Simulation summary

With DFT (LDA), we obtain for RbNa$_2$H$_3$ (Immm) (remark: doubtful) a hole conductivity effective mass (directional harmonic mean) of 1.478 m_0.

Calculations on Cd3GeI8 (R-3m) with DFT (LDA) yield a hole conductivity effective mass (directional harmonic mean) of 1.042 m_0, a Hill-averaged shear modulus G$_H$ of 9.54 GPa, a VRH Young's modulus of 24.53 GPa, a second-order elastic constant C$_{11}$ of 45.14 GPa, a second-order elastic constant C$_{12}$ of 16.32 GPa and a second-order elastic constant C$_{13}$ of 9.45 GPa.

Calculations on BeCdSe$_2$ (Cm) with DFT-PBEsol yield a hole conductivity effective mass (directional harmonic mean) of 0.314 m_0, a Hill-averaged shear modulus G$_H$ of 27.85 GPa, a VRH Young's modulus of 72.81 GPa, a Poisson's ratio (Hill) of 0.307 and a polycrystalline P-wave velocity of 4.334 km s⁻¹.

With DFT-PBEsol, we obtain for K$_2$TlAsI$_6$ (R3) a hole conductivity effective mass (directional harmonic mean) of 0.185 m_0, a Hill-averaged shear modulus G$_H$ of 4.70 GPa, a VRH Young's modulus of 12.68 GPa, a second-order elastic constant C$_{11}$ of 23.20 GPa and a second-order elastic constant C$_{12}$ of 13.89 GPa.